Computed values

* AgB2Ba2O6 (C2/m, monoclinic): GGA-PBEsol DOS within ~0.4 eV of E_F 0.116 states/eV per atom